Computed values

We ran r²SCAN on a near-interface Si-O bond (regular, non-defective) in SiO2 on polar-face 4H-SiC, structural model 3 (0.2 Å into the amorphous SiO2 from interface 1, the Si face, (0001), of 4H-SiC against SiO2, total charge 0, reaction: Si-O + HF → Si-F + H-O) (remark: one path at one site in one model; not checked against measurements) and found that its forward activation energy is 0.75 eV, its activation energy of the reverse reaction is 1.60 eV and its EFS − EIS is -0.86 eV.